Simulation summary

* Si on C's site near the interface of nitrided SiO2 on the polar faces of 4H-SiC, 3.1 Å into the 4H-SiC from interface 2, the C face, (000-1), of 4H-SiC against nitrided SiO2, at a site bonded to 4 Si: DFT (r2SCAN) (remark: one site in one model; one charge is only metastable; not converged with the cell's size; a broken-symmetry spin state; the same calculation in HSE06 missed its lab check) Fermi level above the 4H-SiC VBM at which charge states +2 and +1 have equal formation energy -0.06 eV